clean Cu(111), bis(ethylcyclopentadienyl)ruthenium adsorbed on a full inhibitor layer of butanoic acid (bound by nPrCOOH → C4H7O2* + ½ H2; 6.1 per nm²), cell footprint 1.48 nm², gas pressure set to 10 Pa | transition-state theory on rev-vdW-DF2//r²SCAN+rVV10 (remark: not checked against measurements; with estimated vibrations) | log10(θ) at adsorption-desorption equilibrium for the intact molecule, 250 °C, reactions ignored -10.9
amorphous HfO2 with 6.7 OH per nm², reaction [C5H13O2Si]* + MoCl5 → Cl* + [C5H13O2Si]MoCl4* at a full inhibitor layer of trimethoxy(propyl)silane (bound by Si(nPr)(OMe)3 + H* → SiC5H13O2* + CH4O; 2.5 per nm²), 1.19 nm² cell | r²SCAN+rVV10 (remark: an unconfirmed saddle; one patch of a glass that a learned potential made) | d(Mo–O) of the reacting pair at the TS 2.15 Å | d(Cl–Hf) of the reacting pair at the TS 2.62 Å | d(Mo–Cl) of the reacting pair at the TS 3.31 Å | d(O–Hf) of the reacting pair at the TS 4.81 Å